DFT results

At the DFT (PBEsol) level, lead at the bismuth position (Pb_Bi) in monoclinic AsBi2In2Sr2 (No. 12) (1 out of 8) shows an electronic DOS in a window of about ±0.4 eV centered on the Fermi energy of 0.344 states/eV per atom. At the DFT (PBEsol) level, the neutral helium interstitial (He_i) in monoclinic FeHf2Si2 (No. 12) (30-atom simulation cell) shows an electronic DOS in a window of about ±0.4 eV centered on the Fermi energy of 0.552 states/eV per atom. At the hybrid DFT (HSE06) level, gallium at the tin position (Ga_Sn) (7-fold site) in rhombohedral NiPd2Sn4 (No. 166) (1 out of 16) shows an electronic DOS in a window of about ±0.4 eV centered on the Fermi energy of 0.291 states/eV per atom. According to BEEF-vdW, beryllium at the arsenic position (Be_As) in cubic AsCu3S4 (No. 215) (1 out of 4) has an electronic DOS in a window of about ±0.4 eV centered on the Fermi energy of 0.490 states/eV per atom. At the DFT (r2SCAN) level, Mn substituting for Fe in FeCo7 (Fm-3m) (1 in 4) shows an electronic DOS in a window of about ±0.4 eV centered on the Fermi energy of 0.658 states/eV per atom, a DOS spin polarization near EF of -61.06 % and a maximum local spin moment of 3.422 Bohr magnetons. According to DFT (PBEsol), Ta substituting for Nb in NbPt6In (P4/mmm) (1 in 4) has an electronic DOS in a window of about ±0.4 eV centered on the Fermi energy of 0.376 states/eV per atom. At the rVV10 level, trigonal Pd4S3Te5 (No. 156) shows an electronic DOS in a window of about ±0.4 eV centered on the Fermi energy of 0.491 states/eV per atom. At the HISS level, iodine at the selenium position (I_Se) in tetragonal Se4SnY5 (No. 87) (1 out of 12) shows an electronic DOS in a window of about ±0.4 eV centered on the Fermi energy of 0.354 states/eV per atom. At the hybrid DFT (HSE06) level, tetragonal Ca3Y (No. 129) shows an electronic DOS in a window of about ±0.4 eV centered on the Fermi energy of 0.955 states/eV per atom. According to hybrid DFT (HSE06), a neutral lanthanum vacancy (V_La) in tetragonal CaLa2Pt2 (No. 127) (30-atom simulation cell) has an electronic DOS in a window of about ±0.4 eV centered on the Fermi energy of 0.587 states/eV per atom. At the DFT (r2SCAN) level, tetragonal NbRu6Ta2Ti3 (No. 107) shows an electronic DOS in a window of about ±0.4 eV centered on the Fermi energy of 1.038 states/eV per atom. According to MS2, Au substituting for Ni in ScNiSn (F-43m) (1 in 8) has an electronic DOS in a window of about ±0.4 eV centered on the Fermi energy of 0.813 states/eV per atom. At the DFT (PBEsol) level, palladium at the nickel position (Pd_Ni) (site 1 of 2) in rhombohedral CaNi4O8 (No. 166) (1 out of 8) shows an electronic DOS in a window of about ±0.4 eV centered on the Fermi energy of 0.499 states/eV per atom, a DOS spin polarization near EF of 35.64 %, a total spin magnetic moment of the cell of 3.743 Bohr magnetons and a maximum local spin moment of 1.384 Bohr magnetons. At the DFT (LDA) level, cobalt at the zinc position (Co_Zn) in orthorhombic MgSnZn (No. 36) (1 out of 8) shows an electronic DOS in a window of about ±0.4 eV centered on the Fermi energy of 0.338 states/eV per atom. At the r2SCAN+SOC level, a neutral selenium vacancy (V_Se) (site 5 of 5) in trigonal Pt2SSe5Ta (No. 156) (36-atom simulation cell) shows an electronic DOS in a window of about ±0.4 eV centered on the Fermi energy of 0.311 states/eV per atom. At the DFT (PBEsol) level, monoclinic Fe4Ta4Ti3V (No. 10) shows an electronic DOS in a window of about ±0.4 eV centered on the Fermi energy of 1.031 states/eV per atom, a DOS spin polarization near EF of -0.09 %, a Voigt–Reuss–Hill shear modulus of 80.61 GPa, a Hill Young's modulus EH of 214.2 GPa, a maximum zone-centre phonon frequency ω_max of the modelled cell of 409.1 cm^-1 and a maximum local spin moment of 0.513 Bohr magnetons.